compound  system  theory  remark  result
amorphous In-Ga-Zn oxide (In:Ga:Zn = 3:1:2)  O atom (bonded to 2 In and 2 Zn; 3.98 Å from the defect) at an O vacancy holding one H (charge +1; as H on metal; the missing O was bonded to 3 In; nearest metals In at 2.0 Å, In at 2.3 Å, In at 2.5 Å, Zn at 3.6 Å and In at 3.7 Å)  DFT (r2SCAN)  such values missed their lab check; a learned potential made the glass  quadrupole coupling C_Q of ¹⁷O -2.76 MHz; field-gradient asymmetry η 0.28
HCHO adsorbed on Si(100)-(2×1), with one OH and one H on each dimer, and every OH on the same side of the row  coverage 0.85 per nm², intact  r2SCAN+rVV10  at best metastable, as a reacted form is lower in r2SCAN+rVV10  net Bader charge on the adsorbate 0.00 e; vacuum level shift on adsorption 0.21 eV
clean Ge(100)-p(2×2) surface with asymmetric dimers  O atom (bonded to H and C, and to Ge of the surface) of intact adsorbed iPrOH, coverage 0.78 per nm²  PBEsol ΔSCF on r2SCAN+rVV10 geometries  -  core-level O 1s binding energy (from the vacuum level of the adsorbate-free surface, calibrated to one measured line) 538.33 eV
gallium zinc oxide (amorphous, 5 Ga per 1 Zn)  H atom (neighbours Ga at 1.59 Å (which has 3 O), Ga at 1.98 Å (3 O); nearest O at 2.44 and 2.67 Å) at an O vacancy holding one H (charge 0; as H on metal; the missing O was bonded to 3 Ga and 1 Zn; nearest metals Ga at 1.6 Å, Ga at 1.9 Å, Ga at 2.3 Å, Zn at 2.7 Å and Ga at 3.4 Å)  DFT (r2SCAN)  not checked against measurements; a learned potential made the glass; this form is never the stable one in HSE06  isotropic ¹H hyperfine coupling 76.7 MHz; principal ¹H hyperfine value (smallest in size) 67.6 MHz; principal ¹H hyperfine value (middle in size) 68.9 MHz; principal ¹H hyperfine value (largest in size) 93.6 MHz
bare W(110)  reaction HfCp(OMe)3 → C8H13HfO3* + H* (by C-H scission; HfCp(OMe)3 = (cyclopentadienyl)trimethoxohafnium) at a full inhibitor layer of acetic acid (bound by AcOH → C2H3O2* + ½ H2; 7.4 per nm²), less one molecule per cell,, 1.48 nm² cell, gas at 10 Pa  transition-state theory on optB88-vdW//r2SCAN+rVV10  not checked against measurements; other bonds change too; with estimated vibrations  log10 of the reverse rate constant in s⁻¹ (250 °C) -3.7
gaseous SnCl(OH)2⁻  singlet, anion of: chlorodihydroxotin  ωB97X-D3(BJ)  -  Sn-Cl distance 2.534 Å; shortest Sn-O distance (center to ligand) 2.032 Å; longest Sn-O distance (center to ligand) 2.045 Å; smallest Cl-Sn-O angle 89 degrees; largest Cl-Sn-O angle 97 degrees; O-Sn-O angle 95 degrees
zinc-blende-type GaN alloyed with Zn and Nb at cation fractions of 4.17% and 2.08%, respectively  stress-free, one quasi-random Ga45Zn2NbN48 cell  DFT (LDA)  not checked against measurements  energy relative to the wurtzite phase 20.0 meV per formula unit
thermal ALD of Ru on Ru(0001) using sequential CpRu(CO)2Me, CH3CH2I and H2 pulses  doses: 10 Pa for 2 s then 100 Pa for 10 s then 100 Pa for 10 s, with 5 s purges  a mean-field microkinetic model on rev-vdW-DF2 (worse than guessing on published processes)  this model missed its lab check; the model has no sink for the precursor's carbon, so any that stays limits growth; by-products leave only because the model's crowding weakens their binding; self-limited growth, with solid C favoured  net Ru growth per cycle (400 °C) 0.23 atoms/nm²